DFT results

Calculations on a Ga atom (neighbours O at 1.82, 1.82 and 1.83 Å; H at 1.69 Å; nearest metal Zn at 2.97 Å; 1.69 Å from the defect) at an O vacancy holding one H (charge +1; as H on metal; the missing O was bonded to 2 In, 1 Ga and 1 Zn; nearest metals Ga at 1.7 Å, In at 2.1 Å, In at 2.6 Å, Zn at 2.6 Å and Ga at 3.7 Å) in amorphous multicomponent oxide with In, Ga and Zn cations in a mole ratio of 1:3:2 with r2SCAN (remark: such values missed their lab check; a learned potential made the glass) yield a ⁷¹Ga NMR quadrupolar coupling parameter C_Q of 17.8 MHz and a η (EFG) of 0.29.
Calculations on a Ga atom (bonded to 5 O at 1.83 to 2.13 Å) in amorphous multicomponent oxide with In, Ga and Zn cations in a mole ratio of 4:1:1 (pristine, quenched model 2) with r2SCAN (remark: such values missed their lab check; a learned potential made the glass) yield a ⁷¹Ga NMR quadrupolar coupling parameter C_Q of -25.0 MHz and a η (EFG) of 0.68.